DFT results

Calculations on rhombohedral ZnO (R3m) with r²SCAN shifted to the HSE06 gap yield a calculated absorption onset energy minus bandgap of 0.01 eV, a photon energy hν at the 10 per micron onset of direct absorption of 3.14 eV, a direct absorption coefficient at 589 nm of 0.00 per μm and a photovoltaic efficiency limit of a 0.5 μm film from direct optical transitions of 12.4 %. With r²SCAN shifted to the HSE06 gap, we obtain for Sr2CuUS5 (Cmc21) a calculated absorption onset energy minus bandgap of 0.15 eV, a photon energy hν at the 10 per micron onset of direct absorption of 2.48 eV, a direct absorption coefficient at 589 nm of 7.4 per μm and a photovoltaic efficiency limit of a 0.5 μm film from direct optical transitions of 27.0 %. Calculations on monoclinic KBiCuBr$_6$ (C2) with r²SCAN+rVV10 shifted to the HSE06 gap yield a calculated absorption onset energy minus bandgap of 0.12 eV, a photon energy hν at the 10 per micron onset of direct absorption of 3.91 eV, a direct absorption coefficient at 589 nm of 3.5 per μm and a photovoltaic efficiency limit of a 0.5 μm film from direct optical transitions of 19.2 %. Calculations on CrTiO3 (P1) with r²SCAN+U shifted to the HSE06 gap yield a calculated absorption onset energy minus bandgap of 0.05 eV, a photon energy hν at the 10 per micron onset of direct absorption of 2.23 eV, a direct absorption coefficient at 589 nm of 0.00 per μm and a photovoltaic efficiency limit of a 0.5 μm film from direct optical transitions of 19.0 %. With r²SCAN shifted to the HSE06 gap, we obtain for monoclinic CoInTiS$_3$ (P2$_1$/m) a calculated absorption onset energy minus bandgap of 0.07 eV, a photon energy hν at the 10 per micron onset of direct absorption of 1.68 eV, a direct absorption coefficient at 589 nm of 27 per μm and a photovoltaic efficiency limit of a 0.5 μm film from direct optical transitions of 30.6 %. Calculations on monoclinic BiO$_2$ (C2/c) with r²SCAN shifted to the HSE06 gap yield a calculated absorption onset energy minus bandgap of 0.17 eV, a photon energy hν at the 10 per micron onset of direct absorption of 2.94 eV, a direct absorption coefficient at 589 nm of 0.00 per μm and a photovoltaic efficiency limit of a 0.5 μm film from direct optical transitions of 11.2 %. Calculations on monoclinic TiS$_2$I$_2$ (C2/m) with r²SCAN shifted to the HSE06 gap with spin–orbit coupling yield a calculated absorption onset energy minus bandgap of 0.14 eV, a photon energy hν at the 10 per micron onset of direct absorption of 1.93 eV, a direct absorption coefficient at 589 nm of 9.2 per μm and a photovoltaic efficiency limit of a 0.5 μm film from direct optical transitions of 28.2 %. With r²SCAN shifted to the HSE06 gap, we obtain for hexagonal CsNp$_3$O$_9$ (P6/mmm) a calculated absorption onset energy minus bandgap of 0.02 eV, a photon energy hν at the 10 per micron onset of direct absorption of 2.84 eV, a direct absorption coefficient at 589 nm of 0.00 per μm and a photovoltaic efficiency limit of a 0.5 μm film from direct optical transitions of 12.2 %. With r²SCAN+rVV10 shifted to the HSE06 gap, we obtain for monoclinic RhI$_2$Br (C2/m) a calculated absorption onset energy minus bandgap of 0.44 eV, a photon energy hν at the 10 per micron onset of direct absorption of 2.51 eV, a direct absorption coefficient at 589 nm of 0.00 per μm and a photovoltaic efficiency limit of a 0.5 μm film from direct optical transitions of 13.8 %. With r²SCAN shifted to the HSE06 gap, we obtain for trigonal LaFeN$_2$ (P3$_1$21) a calculated absorption onset energy minus bandgap of 0.25 eV, a photon energy hν at the 10 per micron onset of direct absorption of 2.74 eV, a direct absorption coefficient at 589 nm of 0.00 per μm and a photovoltaic efficiency limit of a 0.5 μm film from direct optical transitions of 7.4 %. With r²SCAN+rVV10 shifted to the HSE06 gap, we obtain for tetragonal Rb$_2$SnI$_2$Br$_4$ (I4/m) a calculated absorption onset energy minus bandgap of 0.43 eV, a photon energy hν at the 10 per micron onset of direct absorption of 2.99 eV, a direct absorption coefficient at 589 nm of 0.075 per μm and a photovoltaic efficiency limit of a 0.5 μm film from direct optical transitions of 13.1 %. With r²SCAN+rVV10 shifted to the HSE06 gap, we obtain for Sr5P3H (P63/mcm) a calculated absorption onset energy minus bandgap of 0.42 eV, a photon energy hν at the 10 per micron onset of direct absorption of 2.67 eV, a direct absorption coefficient at 589 nm of 3.0 per μm and a photovoltaic efficiency limit of a 0.5 μm film from direct optical transitions of 20.8 %. With r²SCAN+rVV10 shifted to the HSE06 gap, we obtain for InNpCl5 (C2/c) a calculated absorption onset energy minus bandgap of 0.14 eV, a photon energy hν at the 10 per micron onset of direct absorption of 4.03 eV, a direct absorption coefficient at 589 nm of 0.00 per μm and a photovoltaic efficiency limit of a 0.5 μm film from direct optical transitions of 9.7 %. Calculations on monoclinic Y$_3$BiSe$_6$ (P2$_1$/m) with r²SCAN shifted to the HSE06 gap with spin–orbit coupling yield a calculated absorption onset energy minus bandgap of 0.06 eV, a photon energy hν at the 10 per micron onset of direct absorption of 2.06 eV, a direct absorption coefficient at 589 nm of 11 per μm and a photovoltaic efficiency limit of a 0.5 μm film from direct optical transitions of 29.3 %. Calculations on monoclinic Cs$_2$PbZn$_2$Se$_4$ (C2/m) with r²SCAN+rVV10 shifted to the HSE06 gap yield a calculated absorption onset energy minus bandgap of 0.65 eV, a photon energy hν at the 10 per micron onset of direct absorption of 3.44 eV, a direct absorption coefficient at 589 nm of 0.00 per μm and a photovoltaic efficiency limit of a 0.5 μm film from direct optical transitions of 6.8 %. Calculations on monoclinic Mg$_2$TiTa$_2$O$_8$ (C2/c) with r²SCAN+U shifted to the HSE06 gap yield a calculated absorption onset energy minus bandgap of 0.09 eV, a photon energy hν at the 10 per micron onset of direct absorption of 2.33 eV, a direct absorption coefficient at 589 nm of 5.9 per μm and a photovoltaic efficiency limit of a 0.5 μm film from direct optical transitions of 29.1 %. With r²SCAN+rVV10 shifted to the HSE06 gap, we obtain for hexagonal Na$_6$MoAs$_4$ (P6$_3$mc) a calculated absorption onset energy minus bandgap of 0.04 eV, a photon energy hν at the 10 per micron onset of direct absorption of 1.55 eV, a direct absorption coefficient at 589 nm of 23 per μm and a photovoltaic efficiency limit of a 0.5 μm film from direct optical transitions of 32.3 %. With r²SCAN+rVV10 shifted to the HSE06 gap, we obtain for triclinic Tl$_2$CuI$_2$F$_2$ (P-1) a calculated absorption onset energy minus bandgap of 0.22 eV, a photon energy hν at the 10 per micron onset of direct absorption of 2.18 eV, a direct absorption coefficient at 589 nm of 7.6 per μm and a photovoltaic efficiency limit of a 0.5 μm film from direct optical transitions of 22.3 %. Calculations on triclinic C$_{22}$H$_{24}$N$_4$O$_8$ (P-1) with r²SCAN+rVV10 shifted to the HSE06 gap yield a calculated absorption onset energy minus bandgap of 0.29 eV, a photon energy hν at the 10 per micron onset of direct absorption of 3.30 eV, a direct absorption coefficient at 589 nm of 0.00 per μm and a photovoltaic efficiency limit of a 0.5 μm film from direct optical transitions of 7.6 %. Calculations on Li2Tl2USe4 (C2/m, monoclinic) with r²SCAN+rVV10 shifted to the HSE06 gap yield a calculated absorption onset energy minus bandgap of 0.53 eV, a photon energy hν at the 10 per micron onset of direct absorption of 3.24 eV, a direct absorption coefficient at 589 nm of 0.00 per μm and a photovoltaic efficiency limit of a 0.5 μm film from direct optical transitions of 7.0 %. Calculations on monoclinic Rb$_2$K$_2$PuO$_6$ (C2/m) with r²SCAN shifted to the HSE06 gap yield a calculated absorption onset energy minus bandgap of 1.18 eV, a photon energy hν at the 10 per micron onset of direct absorption of 3.94 eV, a direct absorption coefficient at 589 nm of 0.00 per μm and a photovoltaic efficiency limit of a 0.5 μm film from direct optical transitions of 1.9 %. Calculations on monoclinic MnPd$_2$F$_8$ (C2/c) with r²SCAN+U shifted to the HSE06 gap yield a calculated absorption onset energy minus bandgap of 0.14 eV, a photon energy hν at the 10 per micron onset of direct absorption of 2.34 eV, a direct absorption coefficient at 589 nm of 0.00 per μm and a photovoltaic efficiency limit of a 0.5 μm film from direct optical transitions of 16.3 %. Calculations on monoclinic Ca$_2$InRuO$_6$ (P2$_1$/c) with r²SCAN shifted to the HSE06 gap yield a calculated absorption onset energy minus bandgap of 0.32 eV, a photon energy hν at the 10 per micron onset of direct absorption of 2.99 eV, a direct absorption coefficient at 589 nm of 0.00 per μm and a photovoltaic efficiency limit of a 0.5 μm film from direct optical transitions of 7.2 %. Calculations on orthorhombic CsNaTiSe$_3$ (Cmcm) with r²SCAN+rVV10 shifted to the HSE06 gap yield a calculated absorption onset energy minus bandgap of 0.32 eV, a photon energy hν at the 10 per micron onset of direct absorption of 2.30 eV, a direct absorption coefficient at 589 nm of 0.29 per μm and a photovoltaic efficiency limit of a 0.5 μm film from direct optical transitions of 16.5 %.